LaAg₂Al₁₀ (Fmmm)
functional: r2SCAN meta-GGA
states at the Fermi level per eV per atom of its element (La 5d): 0.53
states at the Fermi level per eV per atom of its element (La 4f): 0.17
states at the Fermi level per eV per atom of its element (Ag 4d): 0.057
states at the Fermi level per eV per atom of its element (Al 3p): 0.23